Simulation summary

LDA gives a two-dimensional structure of rhombohedral CrBr3 (1-layer) an E_vac − E_CBM of 4.84 eV. PBE gives the (100) surface of PbSnSe2 (P4/nmm) (6.5 Å film) a mean distance to the closest neighbouring atom of 2.733 Å, a film thickness measured between the outermost atomic centers of 4.236 Å and a shortest interatomic contact of 2.563 Å.